First-principles data

tetragonal B$_{4}$Co$_{2}$LaNi$_{2}$ (P4$_{2}$) | PBE | compression modulus 190 GPa